Q: What does r2SCAN give for the (0001) surface of Zr4V2W3Re3 (R-3m)?
A: The γ$_{surf}$ is 3.04 J/m².

Task: estimate the r2SCAN result for the NiP(100) surface (Cmc2$_{1}$, no. 36) (spin-restricted).
Answer: γ$_{surf}$ 0.94 J/m²

Q: What does r2SCAN give for the Y$_{4}$CoIr$_{3}$Al$_{4}$(101) surface (Pm, no. 6)?
A: The γ$_{surf}$ is 1.35 J/m².

Q: What does r2SCAN give for the (0001) surface of MgH2 (P-3m1)?
A: The γ$_{surf}$ is 0.02 J/m².

Task: estimate the r2SCAN result for the (221) surface of LaPd3Se4 (Pm-3n).
Answer: γ$_{surf}$ 0.73 J/m²

Q: What does r2SCAN give for the (0001) surface of CaWN2 (P63/mmc)?
A: The γ$_{surf}$ is 1.92 J/m².

Q: What does r2SCAN give for the LiCuGaAlS$_{4}$(110) surface (I-4, no. 82)?
A: The γ$_{surf}$ is 0.62 J/m².

Task: estimate the r2SCAN result for the Nb$_{3}$Ir(201) surface (P4/mmm, no. 123).
Answer: γ$_{surf}$ 2.54 J/m²

Q: What does r2SCAN give for the Mn$_{2}$Fe$_{7}$Si$_{3}$(10-1) surface (P-1, no. 2)?
A: The γ$_{surf}$ is 2.00 J/m².

Q: What does r²SCAN+rVV10 give for the Tl$_{4}$SiCS$_{6}$(-122) surface (P-1, no. 2)?
A: The γ$_{surf}$ is 0.29 J/m².

Q: What does LDA give for the (11-21) surface of LaNi5 (P6/mmm)?
A: The γ$_{surf}$ is 2.10 J/m².

Q: What does r²SCAN+rVV10 give for the YGa$_{3}$Te$_{6}$(10-11) surface (P-31c, no. 163)?
A: The γ$_{surf}$ is 0.41 J/m².

Q: What does r2SCAN give for the orthorhombic Bi$_{2}$S$_{3}$(100) surface?
A: The γ$_{surf}$ is 0.15 J/m².

Q: What does r2SCAN give for the Li$_{6}$MgTe$_{4}$(114) surface (P-4m2, no. 115)?
A: The γ$_{surf}$ is 0.35 J/m².

Task: estimate the r2SCAN result for the BaLa$_{2}$NiS$_{2}$(01-11) surface (P-3m1, no. 164) (spin-restricted).
Answer: γ$_{surf}$ 0.67 J/m²

Task: estimate the r2SCAN result for the orthorhombic perovskite LaGaO$_{3}$(100) surface.
Answer: γ$_{surf}$ 1.35 J/m²

Task: estimate the r2SCAN result for the (20-21) surface of ScHfMo3C5 (P63mc).
Answer: γ$_{surf}$ 2.64 J/m²

Q: What does r2SCAN give for the La$_{2}$Hg$_{5}$Ga$_{3}$(010) surface (Cmmm, no. 65)?
A: The γ$_{surf}$ is 0.36 J/m².

Task: estimate the r²SCAN+rVV10 result for the (11-20) surface of GaAlSe3 (R3m).
Answer: γ$_{surf}$ 0.57 J/m²

Task: estimate the r²SCAN+rVV10 result for the Cu$_{2}$HgAl$_{2}$Te$_{5}$(011) surface (C222, no. 21).
Answer: γ$_{surf}$ 0.46 J/m²

Task: estimate the r2SCAN result for the CaSe(01-12) surface (R-3m, no. 166).
Answer: γ$_{surf}$ 0.65 J/m²

Task: estimate the r2SCAN result for the (10-1) surface of BeGe20Si10N40 (Pm) (remark: may be polar).
Answer: γ$_{surf}$ 2.11 J/m²

Task: estimate the r2SCAN result for the TaNb$_{2}$Ga$_{2}$C$_{2}$(10-10) surface (P6$_{3}$/mmc, no. 194).
Answer: γ$_{surf}$ 1.74 J/m²

Q: What does r2SCAN give for the HfTa(021) surface (Cmmm, no. 65)?
A: The γ$_{surf}$ is 1.95 J/m².